TASK on r²SCAN+rVV10 geometries run on 2H-MoS2 (P63/mmc) substitutionally doped with bromine to 7.7×10²⁰ cm⁻³ (2.08% of the sulfur sites), bulk van der Waals crystal, ordered neutral dopants, lattice fixed at undoped-host r2SCAN+rVV10 values, 3m site, without spin-orbit coupling (remark: not checked against measurements; the band edge that is followed isn't the host's outermost in this method) finished: calculated intrinsic band gap of the host material = 1.225 eV
TASK on r²SCAN geometries run on InGaZnO4 (R3m) doped with boron to 7.7×10²⁰ atoms/cm³ (6.25% of the zinc sites), non-SOC calculation, crystal with distinct Ga and Zn layers, ordered array of charge-neutral dopants, local symmetry Cs, undoped lattice constants from r2SCAN (remark: not checked against measurements) finished: calculated intrinsic band gap of the host material = 2.672 eV